DFT results

When Mo2S3Te (P3m1) is calculated with PBE+D3(BJ), the volume per atom is 19 Å3/atom.
When Mn2Ni3Au3 (P-4m2) is calculated with DFT (PBEsol), the ρ_calc is 13.42 g/cm3, the mean NN distance is 2.628 Å, the a is 3.773 Å, the length of lattice vector c is 7.622 Å and the mean distance d_avg of the 12 nearest atoms from the Ni site is 2.663 Å.